Computed values

At the rev-vdW-DF2 level, MoO(NH)(OH)Cl* → MoO(NH)Cl* + OH* on the Mo/N-terminated β-Mo2N(001) surface shows a Mo-O distance in the transition state (breaking bond) of 3.13 Å, a magnitude of the transition state's imaginary frequency (rigid slab) of 166 cm-1, a net Bader charge on the adsorbate in the transition state of -1.59 e and a zero-point correction to the forward barrier of -0.04 eV.
According to rev-vdW-DF2, the reaction MoO2Cl2* → MoOCl2* + O* on Mo(110) precovered with 23.2 B per nm² (1.12 nm² cell) has a Mo-O distance in the transition state (breaking bond) of 2.78 Å, a magnitude of the transition state's imaginary frequency (rigid slab) of 44 cm-1, a net Bader charge on the adsorbate in the transition state of -1.21 e and a zero-point correction to the forward barrier of 0.00 eV.
According to rev-vdW-DF2, Mo(OH)Cl4* + H* → MoCl4* + H2O* on the Si-terminated (10-11) surface of hexagonal MoSi2 (remark: the surface itself rearranges; the saddle is only one stage's, and another may be higher; DFT didn't follow the whole path) has a Mo-O distance in the transition state (breaking bond) of 2.30 Å, a O-H distance in the transition state (forming bond) of 1.25 Å, a magnitude of the transition state's imaginary frequency (rigid slab) of 1214 cm-1, a net Bader charge on the adsorbate in the transition state of -1.59 e and a zero-point correction to the forward barrier of -0.07 eV.